Computed values

formula	case	method	average distance from each atom to its closest neighbor [Å]	thickness between the outermost atoms [Å]	min. Te–1NN distance [Å]	longest center-to-vertex distance in the Te coordination polyhedron [Å]
Ge2SeTe	sheet, +1% biaxial strain in its plane	r2SCAN+rVV10	2.614	8.746	2.756	3.496